Computed values

ion-pair production in the gas phase (e + SeF2 → SeF⁺ + F⁻ + e) was studied in r2SCAN-D4//ωB97X-D3(BJ) (remark: not checked against measurements), where its thermochemical threshold energy at 0 K equals 10.02 eV.